Computed values

Calculations on interstitial H near the interface of amorphous Al2O3 on SnO(001) (0.0 Å into the SnO from interface 1, bonded to 1 O at charge +1, bonded to 1 Sn at charge -1, Fermi level at the VBM of SnO, against H2 molecules) with r2SCAN+rVV10 (remark: one site in one model; includes a wider rearrangement of the stack; the H stays a proton, with its electrons on the stack's own atoms; not checked against measurements) yield a formation energy (charge 0) of 1.00 eV.

With DFT-r2SCAN, we obtain for a substitutional nitrogen impurity (N_O) in amorphous InGaZnO4 prepared by melt quenching at 270 K/ps (n-type limit (E_F at the CBM), ½N2 and ½O2 reservoirs, O site with pre-defect bonds Ga–O 1.87 and 1.92 Å, In–O 2.18 Å, Zn–O 2.22 Å) (remark: a learned potential made the glass; not checked against measurements, and a related check on crystals missed; one site in one model; may include the glass's own relaxation) a formation energy (charge +1) of 5.06 eV.

With DFT-r2SCAN, we obtain for an O vacancy near the interface of orthorhombic Hf0.5Zr0.5O2(100) on amorphous Al2O3 (5.1 Å into the amorphous Al2O3 from interface 1, at a site bonded to 3 Al, Fermi level at the VBM of orthorhombic Hf0.5Zr0.5O2, against O2 molecules) (remark: one site in one model; a nearby site is lower; a lower state of another sort isn't counted; a lower structure may be missing; not checked against measurements) a formation energy (charge +2) of -0.44 eV.

Calculations on CH2CHCHCH adsorbed on Rh(100) with RPBE//rev-vdW-DF2 (remark: the same calculation in rev-vdW-DF2 missed its lab check) yield a formation energy (against CH4(g) and H2(g)) of 4.21 eV.

Calculations on atomic Ni adsorbed on Ni-terminated δ-Ni2Si(100) (axes b < a < c) precovered with 8.6 SiCl per nm² (periodic surface cell of 1.05 square nanometres) with RPBE//rev-vdW-DF2 (remark: the same calculation in rev-vdW-DF2 missed its lab check on clean surfaces; the layer rearranges into a lower form than its reference) yield a formation energy (against Ni(s)) of -0.37 eV and a change in adsorption energy from the clean surface (positive if weaker) of -0.30 eV.

Calculations on NH2NH on (CH3)3CN/Mo(321) at a precoverage of 3.0 (CH3)3CN/nm² (periodic surface cell of 1.67 square nanometres) with rev-vdW-DF2 (remark: this method missed its lab check on clean surfaces; the layer rearranges into a lower form than its reference; the search may have missed a lower arrangement of the layer) yield a formation energy (against NH3(g) and H2(g)) of -0.01 eV.

Calculations on CHCHCHC adsorbed on Ir(111) precovered with 3.9 N per nm² (1.03 nm² cell) with RPBE//rev-vdW-DF2 (remark: the same calculation in rev-vdW-DF2 missed its lab check on clean surfaces) yield a formation energy (against CH4(g) and H2(g)) of 5.90 eV and a change in adsorption energy from the clean surface (positive if weaker) of 0.87 eV.

With rev-vdW-DF2, we obtain for SiH3SiH2 on PF3-covered, Si-terminated CoSi2(111) (PF3 coverage 1.8 nm⁻²) (periodic surface cell of 1.12 square nanometres) (remark: this method missed its lab check on clean surfaces; an adsorbed state may be short-lived) a formation energy (against SiH4(g) and H2(g)) of -0.87 eV.

With r2SCAN+rVV10//rev-vdW-DF2, we obtain for CH3CH2CH on the (101) face of Al/Cu-terminated θ-CuAl2 (remark: the same calculation in rev-vdW-DF2 missed its lab check) a formation energy (against CH4(g) and H2(g)) of 2.46 eV.

With DFT-r2SCAN, we obtain for interstitial H near the interface of Al2O3 on cation-terminated In0.5Ga0.5As(001) (0.6 Å into the amorphous Al2O3 from interface 1, the upper cation-terminated (001) face of In0.5Ga0.5As against Al2O3, bonded to 1 O at charge +1, bonded to 1 O at charge -1, Fermi level at the VBM of In0.5Ga0.5As, against H2 molecules) (remark: one site in one model; not checked against measurements) a formation energy (charge +1) of -0.34 eV.

With r2SCAN+rVV10//rev-vdW-DF2, we obtain for C2H5 adsorbed on Ru(0001) precovered with 1.9 (Cp) per nm² (1.59 nm² cell) (remark: the same calculation in rev-vdW-DF2 missed its lab check on clean surfaces) a formation energy (against CH4(g) and H2(g)) of 0.97 eV.

With optB88-vdW//rev-vdW-DF2, we obtain for Ti(HN(CH3)2)(N(CH3)2)Cp(NH) adsorbed on N/Ti-terminated TiN(100) (remark: the same calculation in rev-vdW-DF2 missed its lab check; some starts fell apart, so it may be short-lived) a formation energy (against Ti(s), CH4(g), NH3(g) and H2(g)) of 5.34 eV.